{"compound": "Rh(EtCp)(chd) adsorbed on Rh(211) precovered with 7.3 CO per nm²", "system": "1.78 nm² cell, chd: 1,3-cyclohexadiene", "method": "rev-vdW-DF2", "remark": "this method missed its lab check on clean surfaces; an adsorbate's ring lies on the surface, and has nearly left its metal; it binds differently on the clean surface", "change in adsorption energy from the clean surface (positive if weaker) [eV]": 0.92}
{"compound": "atomic oxygen adsorbed on the Mo(321) surface with 1.8 preadsorbed acetylacetonate ligands per nm²", "system": "1.67 nm² cell, acac: acetylacetonate", "method": "r2SCAN+rVV10//rev-vdW-DF2", "remark": "the same calculation in rev-vdW-DF2 missed its lab check on clean surfaces; the layer has a lower arrangement that the search missed; the clean surface's cell may differ in width", "change in adsorption energy from the clean surface (positive if weaker) [eV]": -0.08}
{"compound": "H₂O₂ on CH₂CHCH₂-precovered Ir(111) (2.9 CH₂CHCH₂/nm²)", "system": "simulation cell of 1.03 nm² in the surface plane", "method": "rev-vdW-DF2", "remark": "this method missed its lab check on clean surfaces; it binds differently on the clean surface", "change in adsorption energy from the clean surface (positive if weaker) [eV]": 0.08}
{"compound": "SiH₃* on Ru(0001) bearing 3.1 pre-adsorbed N,N′-dimethylacetamidinate (Me-amd) ligands per nm²", "system": "1.59 nm² cell, Me-amd: N,N'-dimethylacetamidinate", "method": "r2SCAN+rVV10//rev-vdW-DF2", "remark": "the same calculation in rev-vdW-DF2 missed its lab check on clean surfaces; the clean surface's cell may differ in width", "change in adsorption energy from the clean surface (positive if weaker) [eV]": 0.65}